Calculated properties

According to r2SCAN+rVV10, Ta₂TiRh₉ in P3̄m1, #164 has a density of states within about 0.4 eV of the Fermi level of 0.603 states/eV per atom.